Calculated properties

| Compound | Case | Method | Remark | Result |
|---|---|---|---|---|
| unsupported (101) nanosheet comprising 5 cationic layers of t-ZrO$_{2}$ (P42/nmc) | HCl adsorbed on both surfaces at 1 per 45 Å² each, indexed to lattice parameters 3.6, 3.6 and 5.2 Å | r²SCAN+rVV10 | not checked against measurements; sensitive to the arrangement of H; the k-mesh can miss a band edge | ionisation potential averaged over the two faces 7.66 eV; E$_{vac}$ − E$_{CBM}$ averaged over both faces 3.41 eV; computed electronic band gap (counting any surface states) 4.25 eV |
| gas-phase reaction HfCpCl3 + SiH3OSiOSiH3 → Hf(SiCl(OSiH3)2)CpCl2 | second reactant: a molecular model of a twofold Si, which is a silylene; surface modeled: silica | ωB97M-V//ωB97X-D3(BJ) | not checked against measurements; another of the model's groups binds in the highest saddle, which may lie too low | relative enthalpy ΔH of the singlet TS in step 1 of 2 at 298 K (separated reactants as zero) -41.3 kJ/mol |
| clean Mo(110) surface | tricarbonyl(trimethylenemethane)ruthenium adsorbed on a full inhibitor layer of bis(dimethylamino)dimethylsilane (bound by SiMe2(NMe2)2 → SiC6H17N2* + ½ H2; 2.0 per nm²), surface cell area 1.54 nm² | r²SCAN+rVV10 | not checked against measurements; it binds more strongly between the inhibitors | non-dissociative adsorption energy (negative if bound) -0.48 eV |
| Ru(0001), with a full layer of H in fcc hollows | N atom (bonded to 2 H and N, and to Ru of the surface) of intact adsorbed N2H4, coverage 0.99 per nm² | PBEsol ΔSCF on r²SCAN+rVV10 geometries | - | N 1s binding energy (referenced to the Fermi level, calibrated to one measured line) 400.40 eV |
| borophosphosilicate glass with a 3:2:14 molar ratio of boron to phosphorus to silicon (model composition Si$_{28}$B$_{6}$P$_{4}$O$_{75}$) | reaction Si-O + H2 → Si-H + H-O of one molecule with one Si-O bond, a single typical 1.62 Å bond between the attacked Si (bound to 4 O) and the leaving O (bound to 2 Si, bond angle 143°) | rev-vdW-DF2 on r²SCAN+rVV10 geometries | barely checked against measurements; the glass is a bond-switching model; probably about 0.2 eV too low, to judge by coupled cluster on molecules; a higher saddle may lie on the way | TS energy (relative to the isolated molecule and bare glass) 2.68 eV; E$_{TS}$ − E(lowest state of the molecule beside the bond) 2.64 eV |
| SiHCl3 adsorbed on Co/Si-terminated CoSi(100) precovered with 7.7 O per nm² | 1.17 nm² cell | rev-vdW-DF2 | this method missed its lab check on clean surfaces; the surface itself rearranges; the layer rearranges into a lower form than its reference; an adsorbed state may be short-lived; it may split as it lands; the layer has a lower arrangement that the search missed | E$_{ad}$ (negative = bound) -0.85 eV |
| reaction Al(iPr-amd)(CH3)2* → Al(iPr-amd)(CH3)* + CH3* on Al-terminated θ-CuAl2(001) | iPr-amd: N,N'-diisopropylacetamidinate | harmonic transition-state theory on rev-vdW-DF2 | this method missed its lab check on barriers; the barrier may be too low, as DFT didn't follow the whole path | log10 of the forward rate constant in s⁻¹ at 200 °C 9.8; log10 of the forward rate constant in s⁻¹ at 300 °C 10.6; log10 of the forward rate constant in s⁻¹ at 400 °C 11.1; base-10 logarithm of the per-site reverse rate constant in s⁻¹ at 300 °C and unit coverages 6.5; common logarithm of the reaction probability per molecule striking the surface from the gas at 300 °C -3.0 |
| N(CH$_{3}$)$_{2}$* on Si-terminated Mo$_{5}$Si$_{3}$(110) | - | rev-vdW-DF2 | - | q$_{Bader}$(ads) -0.44 e; work-function difference between the surface with and without the adsorbate, one adsorbate per 1.01 nm² -0.52 eV; harmonic ν$_{max}$ of the adsorbate 2977 cm^-1 |